formula	theory	remark	minimum adatom–O distance in the ground-state adsorption geometry [angstrom]	elevation above the unadsorbed surface's outermost atom at the energetically lowest site [angstrom]	net atomic charge from Bader analysis at the most stable site [e]	adatom local spin magnetic moment, magnitude, by Hirshfeld analysis at the energetically most favourable site [μ_B]
Mg₁ on bare anatase TiO2(101)	r2SCAN+rVV10	the adatom is metastable, as it's lower once it enters or rearranges the surface; it lies within the top layers, so is no ordinary adatom	1.90	0.27	1.75	0.00